Calculated properties

compound  system  method  remark  ETS − E(gas-phase reactant) [eV]
N2H4* → NH2NH* + H* on Cp-precovered Ru(0001) (1.9 Cp/nm²)  in-plane cell area 1.59 nm²  r²SCAN+rVV10//rev-vdW-DF2  the same calculation in rev-vdW-DF2 missed its lab check on clean surfaces' barriers; any barrier to entering the layer is left out  -0.58
reaction Mo(PhEt)2* → Mo(cyclo[C(CHCH3)CHCHCHCHCH])(PhEt)* + H* on Mo(110) precovered with 4.6 H per nm²  1.75 nm² cell, PhEt: ethylbenzene  rev-vdW-DF2  this method missed its lab check on clean surfaces' barriers; any barrier to entering the layer is left out  -1.72
bond scission of adsorbed CH3CH2CH3 that gives CH3CH2CH2* and H* on rhodium (111)  -  RPBE//rev-vdW-DF2  -  1.15